| crystal | symmetry | theory | E_vac − E_VBM [eV] |
|---|---|---|---|
| (101)-oriented Ba2CuScO4 surface | P4/mmm | DFT (r2SCAN) | 3.12 |